DFT results

| Formula | Symmetry | Method | Worst-axis resistivity scaling figure of merit ρ_0 × λ [×10⁻¹⁶ Ω m²] |
|---|---|---|---|
| Sr2Pt3Ga4Ge | P-4m2 | r2SCAN | 59.9 |